DFT results

At the r2SCAN+rVV10 level, the band of the umbrella of CH3 bonded to C (mixed with the wag of CH2 bonded to C and N; 2 modes per cell) at the reacting site before the step N-Hf(NH2)(NEtMe)2* + NH3 → N-Hf(NH2)2(NEtMe)* + HNEtMe (earlier: Hf(NEtMe)4 binds at N-H and loses NEtMe as HNEtMe, then NH3 replaces the grafted group's NEtMe with NH2, releasing HNEtMe) on NH2/NH-terminated β-Si3N4(0001) (6.0 NH2 nm⁻², 6.0 NH nm⁻²) (A_cell = 1.5 nm²) (remark: such values missed their lab check in r2SCAN+rVV10) shows a harmonic wavenumber of the lowest mode in the band of 1367 cm⁻¹ and a highest harmonic frequency in the band of 1378 cm⁻¹.